AgCuZnGeTe4 in I-4, Au substituting for Ag, 1 in 4
functional: DFT (PBEsol)
substitution energy: 0.11 eV

Ti6PtSn2 in P-62m, hexagonal, lead-on-tin substitution (PbSn), site fraction 1/6
functional: DFT (LDA)
remark: doubtful: it includes the strain energy of another functional's geometry
substitution energy: 0.80 eV